First-principles data

NaBiSe2 (space group R-3m, No. 166) by r²SCAN+rVV10 => calculated band gap 1.46 eV
Ba2LaBiO6 (space group I4/m, No. 87) by r2SCAN => net magnetic moment 0.00 μB/atom
cesium tetrachlorogallate (space group P4/nbm, No. 125) by PBE => formation energy -1.56 eV/atom
Dy2CoIrO6 (space group P21/c, No. 14) by r2SCAN (remark: 4f moments left out) => net magnetic moment 0.00 μB/atom
FeNiGa (space group P63/mmc, No. 194) by r2SCAN => largest atomic moment 2.95 μB, magnetisation 0.99 T, size of the spin polarisation at Fermi level 53 %, lead of parallel spins over the best other order 17.9 meV per magnetic atom
NaLa2TaO6 (space group I4/m, No. 87) by r2SCAN => volume 13.4 Å³/atom
ThIBr (space group R3m, No. 160) by r²SCAN+D4 (remark: the crystal is unstable) => energy to give off solid I 1.81 eV per I atom
Co7Ni3Ga4 (space group R3, No. 146), double counting: fixed, kelvin: 600 by PBEsol+DMFT at 600 K with a fixed double counting => magnetic ions' share of the states at the poorer edge of the gap by DMFT, taken as 0 if there is no gap or a wide band sets it 0.0 %